First-principles data

## the second intermediate in the aqueous cleavage of the Si-N bond of Si(NH2)2(OH)-NHSiH3 (a cluster model of silicon nitride) by HF2⁻, 6 further explicit waters, etchant at 1 mol/L, associative path; at this point: adduct
ωB97M-V/SMD//B3LYP-D4 results
bond order (Wiberg) of the Si–N linkage to the departing fragment: 0.51
central Si atomic charge (IAO): 1.78 e
q_IAO(leaving N): -0.97 e
Si-F Wiberg bond order (new bond): 0.49

## RuTi (Pm-3m), Pd migration by the vacancy mechanism, on Ru's site, paired with a vacancy of Ru
r2SCAN results
Bader charge of Pd in the lowest-energy configuration: -1.55 e
local magnetic moment on Pd in the most stable configuration: 0 μB
relaxation volume Ω_rel of the lowest-energy state: -1.7 Å3
minimum Pd-Ti distance in the ground state: 2.69 Å
minimum Pd-Ru distance in the ground state: 3.05 Å

## NaCl (Fm3̄m, cubic), under uniaxial tension along [110], all other stress components relaxed
r2SCAN results
remark: past the first instability in r2SCAN
transverse strain along [001] at 22.5% tensile strain: -3.7 %
transverse strain along [001] at 25% tensile strain: -4.1 %
transverse strain along [001] at 25.6% tensile strain: -4.2 %
transverse strain along [001] at 26.2% tensile strain: -4.3 %
transverse strain along [001] at 27.5% tensile strain: -4.5 %
transverse strain along [001] at 28.1% tensile strain: -4.6 %

## otherwise unpassivated Ge(001)-(2×1), reaction SnH2* → Sn* + H2(g) (elimination from an adsorbed fragment; the group's H leaves with one of its own H atoms) bridging neighbouring atoms of two dimers in one row (Ge and Ge), surface supercell of 2.56 nm²
r2SCAN+rVV10 results
remark: the surface rearranged as it relaxed
ZPE contribution to the activation energy: -0.06 eV

## hydroxylated anatase TiO2(001), with 4.7 terminal OH per nm², reaction O-Ti(OiPr)3* → O-TiH(OiPr)2* + Me2C=O (β-hydride elimination; following O-H* + Ti(OiPr)4 → O-Ti(OiPr)3* + iPrOH; the grafted Ti is bonded to one O and one OH of the surface), 1.28 nm² cell
r2SCAN+rVV10 results
remark: the saddle may be that of another motion
transition-state interatomic distance of the Ti–H bond made in the reaction: 1.74 Å
transition-state interatomic distance of the C–H bond broken in the reaction: 2.28 Å
transition-state interatomic distance of the Ti–O bond broken in the reaction: 2.15 Å
lower bound on ν‡ (imaginary mode, absolute value): 93 cm-1

## HfZrO4 (Pc), Y on Zr's site next to a vacancy of O, polar orthorhombic phase, Hf and Zr in alternate (001) planes, charge 0, spin 1/2, on the O site with 1 Hf and 2 Zr at a mean 2.11 Å, about C1 symmetry, nucleus: Hf with 6 O at 2.03 to 2.20 Å, with the most spin
PBEsol on HSE06 geometries results
remark: the isotropic part lacks core polarization
isotropic hyperfine coupling constant of ¹⁷⁷Hf: 138 MHz
dipolar ¹⁷⁷Hf hyperfine coupling constant T (A∥ = a_iso + 2T): 10.3 MHz

## MoP (P6̄m2, hexagonal), Fe interstitial (Feᵢ)
PBEsol on r2SCAN geometries results
remark: not checked against measurements
E_sol(Fe) vs. bulk Fe: 2.97 eV

## amorphous mixed oxide of indium, gallium and zinc in the atomic proportions 10:1:1, In atom (with a share of the trapped electrons; neighbours O at 2.16, 2.21, 2.21 and 2.35 Å; nearest metal In at 3.00 Å; 1.96 Å from the defect) at an O vacancy (charge 0; the missing O was bonded to 4 In; nearest metals In at 1.7 Å, In at 2.0 Å, In at 2.5 Å, In at 2.9 Å and Zn at 3.7 Å)
r2SCAN results
remark: a learned potential made the glass
Δn_s in the atomic sphere relative to the same atom without the defect: 0.12

## clean α-Al₂O₃(11̄02) surface, ordered monolayer of the alcohol C18H38O (R-OH → RO* + H*, R = octadecyl, H* on a surface anion), packing density 2.74 molecules/nm², 2 per supercell
rev-vdW-DF2 results
total number of gauche linkages in the tails: 0 per cell
⟨N_bonds⟩ (molecule–surface): 1 per molecule
average length of the bonds between the molecule's oxygen and surface aluminum: 1.81 Å

## amorphous ternary oxide containing gallium and zinc in a mole ratio of 1 to 5, Zn atom (bonded to 4 O; 3.96 Å from the defect) at an O vacancy with one H 2.5 Å away (charge -1; as H on metal; the missing O was bonded to 1 Ga and 3 Zn; the metals nearest to the vacant site are Ga at 1.6 Å, Zn at 1.6 Å, Zn at 1.7 Å, Zn at 2.5 Å and Ga at 3.2 Å)
LAK on r2SCAN geometries results
remark: such values missed their lab check; a learned potential made the glass; metals trap two of the electrons, and in HSE06 such forms are almost never as stable as charge +1
C_Q (e²qQ/h) of ⁶⁷Zn: -13.4 MHz

## reaction SiH4* → SiH3* + H* on Si-terminated IrSi(011) (axes b < a < c) precovered with 4.4 PF3 per nm², A = 1.57 nm²
RPBE//rev-vdW-DF2 results
remark: an adsorbed state may be short-lived; the saddle is mainly another motion than the bond's breaking
reverse reaction barrier with respect to separately adsorbed products: 0.55 eV

## clean monoclinic ZrO₂(1̄11), ordered monolayer of the phosphonic acid C11H25O4P (R-PO(OH)2 → RPO3H* + H*, R = 11-hydroxyundecyl, H* on a surface anion), packing density 4.51 molecules/nm², 2 per supercell
rev-vdW-DF2 results
remark: not checked against measurements; a proton has passed between the heads, so the equation gives their average form
grafting energy per molecule from the vapour onto the ungrafted surface (favourable when negative): -3.46 eV
areal reaction energy ΔE/A (uncoated surface and gas as reference, ΔE < 0 favorable): -15.6 eV/nm²

## aminated m-HfO₂(001) with 3.8 bridging NH₂/nm² and 3.8 bridging OH/nm², surface Hf atom (bonded to 5 O, and to O of the adsorbate; 1.4 Å below the adsorbate-free surface's top heavy atom) beside reacted W(CO)6 (turned into C6H2NO6W (with NH2 from the slab, on Hf)), surface concentration Γ = 0.95 nm⁻²
r2SCAN ΔSCF on r2SCAN+rVV10 geometries results
remark: its lab check passed, but had no case like this; the surface is metastable, as it has a lower form; other products may be lower; less sure for a transition metal in a compound
ΔBE(Hf 4f7/2) vs. the substrate peak: -0.07 eV
initial-state part of BE(Hf 4f7/2) − BE(substrate Hf 4f7/2): -0.18 eV
Hf 4f7/2 XPS shift due to final-state effects, measured from the substrate's own peak: 0.11 eV

## Si (Fd3̄m, cubic), Mg on Si's site at the perfect 60° dislocation, Burgers vector 1/2⟨110⟩, line along ⟨110⟩, glide plane (111), core structure: glide set, with a 5/7 ring and its core atoms paired along the line, one defect per 15.4 Å of line
r2SCAN results
shortest interatomic distance from Mg in the bulk crystal (charge state -1): 2.51 Å
Löwdin charge of Mg in the bulk, charge state -1: 1.37 e
Hirshfeld-projected atomic moment of magnesium in the bulk for defect charge -1: 0.10 μB

## clean Al(111), surface Al atom (bonded to 8 Al, and to Co of the adsorbate; 0.1 Å below the adsorbate-free surface's top heavy atom; one of 2 alike) beside the adsorbed product of the step CoCp2 → Co(C5H5)* + C5H5*, surface concentration Γ = 0.91 nm⁻²
r2SCAN+rVV10 results
remark: the product may have lower forms
smallest bond length d(Al–Al): 2.63 Å
largest bond length d(Al–Al): 2.93 Å
length of the Al-Co bond to the adsorbed species: 2.27 Å

## amorphous SiO₂ with an amorphous Al₂O₃ overlayer, Si atom (bonded to 4 O at 1.60 to 1.64 Å; 3.1 Å from the defect's centre; 4.9 Å into the amorphous SiO2 from the interface) at an O vacancy (charge +2; 3.1 Å into the amorphous SiO2 from the interface) in a stack
HSE06 ΔSCF results
remark: atoms' shifts narrowly missed their lab check; one small model of the interface; atoms move off their sites; the frozen core made Si's shifts 12% too large in test molecules; not converged with the cell's size
Si 2p core-level shift relative to the same atom in the defect-free structure: 1.12 eV